First-principles data

Within r2SCAN+U, RhFe3Mg2O8 [R-3m, rhombohedral] is found to have a volumetric mass density of 4.87 g cm⁻³ and a formation energy with respect to competing phases of 22 meV atom⁻¹. Within r2SCAN+rVV10, ZrHf2InS6 [P-31m, trigonal] is found to have a volumetric mass density of 4.84 g cm⁻³, a formation energy with respect to competing phases of 48 meV atom⁻¹, a cohesive energy (E_coh) of 5.62 eV/atom and a density of states at the Fermi energy of 0.31 per eV per atom. Within r2SCAN+rVV10, Y2Se2S [Pnma, orthorhombic] is found to have a volumetric mass density of 5.23 g cm⁻³, a formation energy with respect to competing phases of 19 meV atom⁻¹ and a cohesive energy (E_coh) of 5.69 eV/atom. CrZn12 [Im-3] (no spin) was studied in r²SCAN, where its volumetric mass density equals 7.33 g cm⁻³, its cohesive energy (E_coh) equals 1.47 eV/atom and its density of states at the Fermi energy equals 0.331 per eV per atom. Hg2Ag2SiSe3S2 [C2, monoclinic] was studied in r²SCAN, where its volumetric mass density equals 6.30 g cm⁻³ and its cohesive energy (E_coh) equals 2.82 eV/atom. Within r²SCAN, W15OsZr8O64 [R3, rhombohedral] is found to have a volumetric mass density of 5.00 g cm⁻³, a formation energy with respect to competing phases of 61 meV atom⁻¹ and a cohesive energy (E_coh) of 6.62 eV/atom. MgCa5Li8Si4N12 [C2/m, monoclinic] was studied in r²SCAN, where its volumetric mass density equals 2.84 g cm⁻³, its formation energy with respect to competing phases equals 4 meV atom⁻¹ and its cohesive energy (E_coh) equals 4.50 eV/atom. Within r²SCAN, Ti2Ho2O7 [Fd-3m, cubic] is found to have a volumetric mass density of 7.03 g cm⁻³ and a formation energy with respect to competing phases of 14 meV atom⁻¹. In experiments on it, the density is 6940 kg/m³. La5Si2HI [I4/mcm, tetragonal] was studied in GGA-PBEsol, where its volumetric mass density equals 6.38 g cm⁻³ and its density of states at the Fermi energy equals 1.25 per eV per atom. Within r²SCAN, BiCsO3 [P63/mmc, hexagonal] is found to have a volumetric mass density of 5.91 g cm⁻³, a formation energy with respect to competing phases of 110 meV atom⁻¹ and a cohesive energy (E_coh) of 3.43 eV/atom. Within GGA-PBEsol, InY7N7 [P4/mmm, tetragonal] is found to have a volumetric mass density of 6.15 g cm⁻³, a formation energy with respect to competing phases of 63 meV atom⁻¹ and a density of states at the Fermi energy of 0.12 per eV per atom. Within r2SCAN+rVV10, Sn4Sc18N17 [R-3m, rhombohedral] is found to have a volumetric mass density of 4.96 g cm⁻³, a formation energy with respect to competing phases of 24 meV atom⁻¹, a cohesive energy (E_coh) of 6.38 eV/atom and a density of states at the Fermi energy of 0.16 per eV per atom. GdN [Fm-3m] was studied in r²SCAN, where its volumetric mass density equals 9.24 g cm⁻³, its formation energy with respect to competing phases equals -497 meV atom⁻¹, its cohesive energy (E_coh) equals 6.18 eV/atom and its density of states at the Fermi energy equals 0.03 per eV per atom. As measured, it has a density of 9.1 g/cm³ (NaCl type). Within r2SCAN+rVV10, AuK3 [C2/m, monoclinic] is found to have a volumetric mass density of 2.82 g cm⁻³, a formation energy with respect to competing phases of 30 meV atom⁻¹, a cohesive energy (E_coh) of 1.76 eV/atom and a density of states at the Fermi energy of 0.36 per eV per atom. Within r²SCAN, SnLi2O3 [Immm, orthorhombic] is found to have a volumetric mass density of 5.20 g cm⁻³ and a cohesive energy (E_coh) of 4.54 eV/atom. Measurements on SnLi2O3 (β, C2/c) find a density of 4.98 g/cm³ (single crystal, X-ray density, X-ray diffraction). VHgAgO4 [Imma, orthorhombic] was studied in r²SCAN, where its volumetric mass density equals 6.97 g cm⁻³, its formation energy with respect to competing phases equals 40 meV atom⁻¹ and its cohesive energy (E_coh) equals 4.18 eV/atom. ThCu4Al8 [I4/mmm] was studied in r²SCAN, where its volumetric mass density equals 5.81 g cm⁻³, its formation energy with respect to competing phases equals 14 meV atom⁻¹, its cohesive energy (E_coh) equals 4.17 eV/atom and its density of states at the Fermi energy equals 0.36 per eV per atom. Within r²SCAN, Hf6Ra2N9 [P21/c, monoclinic] is found to have a volumetric mass density of 10.50 g cm⁻³, a formation energy with respect to competing phases of -8 meV atom⁻¹, a cohesive energy (E_coh) of 6.65 eV/atom and a density of states at the Fermi energy of 0.23 per eV per atom. CaNiSi [P21/c] was studied in r²SCAN, where its volumetric mass density equals 3.82 g cm⁻³, its formation energy with respect to competing phases equals -5 meV atom⁻¹, its cohesive energy (E_coh) equals 4.39 eV/atom and its density of states at the Fermi energy equals 0.29 per eV per atom. CoDySi [Pnma, orthorhombic] was studied in r²SCAN, where its volumetric mass density equals 8.37 g cm⁻³ and its formation energy with respect to competing phases equals 42 meV atom⁻¹. Within r2SCAN+rVV10, Pd9S [I4/mmm, tetragonal] (no spin) is found to have a volumetric mass density of 10.65 g cm⁻³, a cohesive energy (E_coh) of 4.36 eV/atom and a density of states at the Fermi energy of 1.575 per eV per atom. rock-salt CaO [Fm-3m] was studied in r2SCAN+rVV10, where its volumetric mass density equals 3.42 g cm⁻³, its formation energy with respect to competing phases equals -979 meV atom⁻¹ and its cohesive energy (E_coh) equals 5.81 eV/atom. When CaO (Fm-3m) is measured, the density is 3.35 g/cm³ (theoretical (fully dense)) and the cohesive energy is 258 kcal/mol (298 K). Within r²SCAN, Ba4Sc14Zr7C14 [P-3] is found to have a volumetric mass density of 3.95 g cm⁻³, a cohesive energy (E_coh) of 6.04 eV/atom and a density of states at the Fermi energy of 0.47 per eV per atom. CuAg24Ca7F48 [Cm, monoclinic] was studied in r²SCAN, where its volumetric mass density equals 5.08 g cm⁻³, its cohesive energy (E_coh) equals 3.60 eV/atom and its density of states at the Fermi energy equals 0.166 per eV per atom. ScLaGe3 [P63/mmc, hexagonal] was studied in GGA-PBEsol, where its volumetric mass density equals 6.20 g cm⁻³, its formation energy with respect to competing phases equals 45 meV atom⁻¹ and its density of states at the Fermi energy equals 0.68 per eV per atom. MgAg2Te2 [P-3m1, trigonal] was studied in r2SCAN+rVV10, where its volumetric mass density equals 6.62 g cm⁻³, its formation energy with respect to competing phases equals 43 meV atom⁻¹ and its cohesive energy (E_coh) equals 3.03 eV/atom. W3PbCs2O12 [R32, rhombohedral] was studied in r²SCAN, where its volumetric mass density equals 6.98 g cm⁻³, its formation energy with respect to competing phases equals -3 meV atom⁻¹ and its cohesive energy (E_coh) equals 5.62 eV/atom. Within r²SCAN, Hf9Mg2LiN12 [P-3m1, trigonal] is found to have a volumetric mass density of 11.30 g cm⁻³, a formation energy with respect to competing phases of -8 meV atom⁻¹, a cohesive energy (E_coh) of 6.82 eV/atom and a density of states at the Fermi energy of 0.13 per eV per atom. Within r²SCAN, RuSmGe [I4/mmm, tetragonal] is found to have a volumetric mass density of 8.67 g cm⁻³, a formation energy with respect to competing phases of 25 meV atom⁻¹ and a density of states at the Fermi energy of 0.69 per eV per atom. Pt2Ir6B8IBr2 [P-1, triclinic] was studied in GGA-PBEsol, where its volumetric mass density equals 8.90 g cm⁻³, its formation energy with respect to competing phases equals 98 meV atom⁻¹ and its density of states at the Fermi energy equals 0.12 per eV per atom. Within r²SCAN, TlZn7CuNi10Te2 [I4mm, tetragonal] is found to have a volumetric mass density of 8.71 g cm⁻³, a cohesive energy (E_coh) of 3.40 eV/atom and a density of states at the Fermi energy of 0.494 per eV per atom. PdK2S [P63/mmc, hexagonal] was studied in r²SCAN, where its volumetric mass density equals 3.21 g cm⁻³ and its cohesive energy (E_coh) equals 2.94 eV/atom.